First-principles data

## Ca4MgS5 (Immm)
r2SCAN results
orientationally averaged effective hole mass (harmonic average): 0.537 mₑ
Voigt–Reuss–Hill shear modulus: 43.77 GPa
VRH Young's modulus: 107.0 GPa
Poisson's ratio (Hill): 0.222
polycrystalline P-wave velocity: 6.871 km/s
transverse wave speed cT in a polycrystalline solid: 4.109 km/s

## FePdNi4 (C2/m), (100) surface, 7.5 Å film
r2SCAN results
surface energy per unit area: 2.38 J m⁻²

## Ga4Ir2RuSr (R-3m), Au incorporated on the Ru sublattice, substitution level 1/4
PBEsol results
substitution energy E_sub: 0.71 eV

## HfGaS (P4/nmm), neutral S-on-Ga antisite, 48-atom cell
N12 results
remark: doubtful
mean density of states in a window of roughly ±0.4 eV centred on EF: 0.282 states/eV per atom

## CaO5Sr4(1 1 0) surface (I4/m), slab thickness = 5.6 Å
HSE06 results
conduction band minimum below the vacuum level: 1.05 eV

## K6O2Se(11-20) surface (P-31m), slab thickness = 13.8 Å
vdW-DF2 results
computed VBM–CBM gap: 0.60 eV

## Cd4Mn3Sc2 (Fmmm)
PBEsol results
remark: doubtful: it relaxed to a cell whose proportions differ from the given one's by over 8%
volume: 17.3 Å³/atom

## GaOY3 (Pm-3m), neutral Y vacancy, supercell size: 40 atoms, reference: pure elements
OFR2 results
remark: doubtful: it includes the strain energy of another functional's geometry
ΔEf: 0.62 eV

## AlGa5Sr4 (Amm2)
HSE06 results
computed VBM–CBM gap: 0.00 eV

## Hf2Nb2S10Zr (P3m1), Bi incorporated on the Nb sublattice (site 1 of 2), substitution level 1/6
PET-OMat-S (machine-learned potential) results
remark: doubtful: it includes the strain energy of another functional's geometry
substitution energy E_sub: 2.46 eV

## Rh2Ti2Y (I4/mmm)
r2SCAN results
volume: 19.0 Å³/atom

## F6FrRu (R-3m)
HISS results
remark: doubtful
orientationally averaged effective hole mass (harmonic average): 4.077 mₑ

## ZrSnS3Se (Cm), neutral Se vacancy, 36-atom cell
rVV10 results
mean density of states in a window of roughly ±0.4 eV centred on EF: 0.190 states/eV per atom

## AgCs2CuO2 (Fmmm)
r2SCAN results
electron band mass: 0.42 mₑ

## As4In5P(1 0 0) surface (Imm2), slab thickness = 4.3 Å
MS0 results
computed VBM–CBM gap: 1.79 eV

## Cl2O2Pb2Zn (C2/m), two-dimensional crystal, 2-layer slab
HSE06 results
computed VBM–CBM gap: 3.81 eV

## Mo4C3 (R3m), (11-20) surface, 4.5 Å film
HSE06 results
computed VBM–CBM gap: 0.00 eV

## WTi7Si5Ge3 (Pm), neutral Ti vacancy (site 6 of 7), 32-atom cell
r²SCAN-L results
mean density of states in a window of roughly ±0.4 eV centred on EF: 0.626 states/eV per atom

## Al2AsGaP2 (Imm2)
LDA results
computed smallest valence-to-conduction band gap at the same k-point: 1.513 eV

## Mg6YSc3Co4 (Cm)
SevenNet-l3i5 (machine-learned potential) results
remark: doubtful: it relaxed to a cell whose proportions differ from the given one's by over 8%
volume: 20.0 Å³/atom

## CaMg5Sc4 (P4/mmm)
r²SCAN+SOC results
mean density of states in a window of roughly ±0.4 eV centred on EF: 0.955 states/eV per atom

## AsC4PSb2Sc8 (Imm2)
PET-OMat-S (machine-learned potential) results
volume: 17.1 Å³/atom

## SiSn (P-3m1)
SevenNet-l3i5 (machine-learned potential) results
volume: 28.0 Å³/atom

## NiS8Zr4(1 0 0) surface (C2/m), slab thickness = 12.5 Å
HSE06 results
mean density of states in a window of roughly ±0.2 eV centred on EF: 0.242 states/eV per atom
spin polarization near EF: -19.62 %
maximum local spin moment: 1.417 Bohr magnetons

## IrF4 (iridium tetrafluoride) (Fdd2), (0 1 0)-oriented surface, slab thickness = 9.5 Å
r2SCAN results
ionization potential: 7.44 eV

## Al2SeSi (I-42d)
r2SCAN results
ΔHf: -0.37 eV/atom

## BeBr3Tl(0 0 1) surface (C2/m), slab thickness = 21.7 Å
HSE06 results
computed VBM–CBM gap: 4.64 eV

## PtY6Zn5(0 1 0) surface (Cmmm), slab thickness = 7.4 Å
HSE06 results
remark: doubtful: it includes the strain energy of another functional's geometry
surface energy per unit area: 1.20 J m⁻²

## CsGd4Rb3Se8 (R-3m)
HISS results
orientationally averaged effective hole mass (harmonic average): 0.434 mₑ
maximum zone-centre phonon frequency ω_max of the modelled cell: 175.6 cm⁻¹
maximum local spin moment: 7.035 Bohr magnetons
excess enthalpy over a mechanical mixture of R-3m RbGdSe2 and R-3m CsGdSe2: 4.112 meV atom⁻¹

## Cu2HfSn4Zr (P4mm), neutral Zr-on-Cu antisite, periodic cell with 32 atoms
PBEsol results
mean density of states in a window of roughly ±0.4 eV centred on EF: 0.426 states/eV per atom

## AlAsGa3N3 (Pm), Sn incorporated on the Ga sublattice (site 4 of 6), substitution level 1/12
PBEsol results
mean density of states in a window of roughly ±0.4 eV centred on EF: 0.055 states/eV per atom

## AlAuScZn(1 1 0) surface (F-43m), slab thickness = 11.4 Å
MGGAC results
mean density of states in a window of roughly ±0.2 eV centred on EF: 0.357 states/eV per atom